* monoclinic Ca2PdSb [P2_1/m]: r2SCAN+rVV10 states at the Fermi level 0.53 per eV per atom
* cubic SrRh4As12 [Im-3]: r²SCAN states at the Fermi level 0.54 per eV per atom
* orthorhombic Li2Ga [Cmcm]: r²SCAN states at the Fermi level 0.21 per eV per atom
* orthorhombic HoAu3 [Pmmn]: r²SCAN states at the Fermi level 0.32 per eV per atom
* RhAl6Si2 [P-62m]: r²SCAN states at the Fermi level 0.17 per eV per atom
* tetragonal YAu8Al4 [I4/mmm]: r²SCAN states at the Fermi level 0.36 per eV per atom
* rhombohedral CaMg3Zn8 [R3m]: r²SCAN states at the Fermi level 0.25 per eV per atom
* orthorhombic Ti2Nb3B6 [Cmmm]: r²SCAN states at the Fermi level 0.20 per eV per atom
* orthorhombic TbNiAl2 [Cmcm]: r²SCAN states at the Fermi level 0.40 per eV per atom
* monoclinic La8NiGa2 [C2/m]: r²SCAN states at the Fermi level 0.81 per eV per atom
* tetragonal HfZn2Sn [P4/mmm]: r²SCAN states at the Fermi level 0.30 per eV per atom
* tetragonal Sc2Rh4ZnIn [P4/mmm]: r²SCAN states at the Fermi level 0.33 per eV per atom